compound, space group, system, method, remark, result
Y3BePS4, "P-43m, #215", -, GGA-PBE, -, atomic volume 22.5 Å^3/atom
ScB5N6, "P-62m, #189", -, LDA, doubtful: it includes the strain energy of another functional's geometry, formation energy per atom -1.45 eV per atom
InGa2BN4, P3m1, at 4 GPa, r²SCAN, -, effective mass of electrons 0.21 m_0
Cd4TeSe3, P-43m, -, GGA-PBEsol, doubtful, atomic volume 29.7 Å^3/atom
InScY2N4, "I-4m2, #119", +4.5% (001) biaxial strain, r2SCAN+D3(BJ), -, effective mass of electrons 0.40 m_0
Al4Sb3P, P-43m, P-42m order, SCAN, -, energy relative to the P-43m ordering 0.000 meV per atom
V6O7F5, "Amm2, #38", "Amm2 ordering, 60% unlike pairs", r²SCAN, -, net magnetization 0.61 μ_B/atom
A15 OsMo3, -, +2.4% (001) biaxial strain, GGA-PBE, without LO-TO splitting, highest-frequency Γ mode without LO–TO splitting 265 cm⁻¹
Re2MoTi, "Fm-3m, #225", -3% (110) biaxial strain, GGA-PBE, -, DOS within ~0.2 eV of E_F 0.394 states/eV per atom; average electron speed at the Fermi level 4.151 10⁵ m/s; elastic strain energy 46.14 meV per atom; mean in-plane normal stress in the tension-positive convention -17.00 GPa
Al3Ga2Sc3N8, "Cm, #8", -, GGA-PBE, -, orientationally averaged effective hole mass (harmonic average) 0.471 m_0
TaNb4N5, Cm, "-3% uniaxial strain along [001], other dimensions held", GGA-PBEsol, -, DOS within ~0.2 eV of E_F 0.116 states/eV per atom; elastic strain energy 24.06 meV per atom; uniaxial tensile stress (negative in compression) -24.27 GPa
Zr2TiN3, P21/m, -, r²SCAN, doubtful: it includes the strain energy of another functional's geometry, formation energy per atom -1.93 eV per atom
Mn2Li2Ge2O7, "Ama2, #40", -, r²SCAN, -, net magnetization 0.00 μ_B/atom
TiSnSe4, P3m1, -, PBE+D3(BJ), -, lattice parameter a 3.677 Å; lattice parameter c 12.05 Å; theoretical density 5.676 g/cc; average distance from each atom to its closest neighbor 2.636 Å; minimum distance from Ti to its nearest neighbors 2.582 Å; largest Ti–ligand distance in the first coordination shell 2.591 Å
Al2Li3, "R-3m, #166", +2.4% (11-20) biaxial strain, MACE-MPA-0 (machine-learned potential), -, elastic strain energy 5.613 meV per atom; mean in-plane normal stress in the tension-positive convention 2.219 GPa
rhombohedral KNbO3, R3m, -, GW (G0W0 from PBE), -, computed energy gap 3.85 eV